Within harmonic transition-state theory on optB88-vdW//rev-vdW-DF2, the reaction Ru(PhEt)(chd)* → Ru(chd)* + PhEt* on Ru(0001) precovered with 5.0 H per nm² (1.59 nm² cell, PhEt: ethylbenzene, chd: 1,3-cyclohexadiene) (remark: the same calculation in rev-vdW-DF2 missed its lab check on clean surfaces' barriers; the search may have missed a lower arrangement of the layer; the path may rise further; only an estimate, as no saddle converged; may be too fast, as any rise to the separated fragments isn't counted) is found to have a log10 of the forward rate constant in s⁻¹ (200 °C) of 3.3, a log10 of the forward rate constant in s⁻¹ (300 °C) of 4.9 and a log10 of the forward rate constant in s⁻¹ (400 °C) of 6.0.

Within harmonic transition-state theory on RPBE//rev-vdW-DF2, Al(CH$_3$)Cl$_2$* dissociation to Al(CH$_3$)Cl* + Cl* at the (321) surface of molybdenum (remark: the saddle is mainly another motion than the bond's breaking; further bonds break past the saddle) is found to have a log10 of the forward rate constant in s⁻¹ (200 °C) of 13.0, a log10 of the forward rate constant in s⁻¹ (300 °C) of 13.1, a log10 of the forward rate constant in s⁻¹ (400 °C) of 13.1, a log10 of the backward rate constant in s⁻¹ (300 °C, per site at unit coverages) of 6.8 and a log10 of the reaction probability per collision from the gas (300 °C) of 0.0.